Calculated properties

HISS run on baddeleyite-type hafnium(IV) oxide, rhodium incorporated on the hafnium sublattice (Rh_Hf), total spin moment of 1 μB in the 0 charge state and 0 μB in the -1 charge state (remark: such values missed their lab check) finished: vertical emission energy for radiative electron capture at charge state 0 = 3.55 eV, E_opt (vertical), electron photoionization to the conduction band from charge -1 = 5.30 eV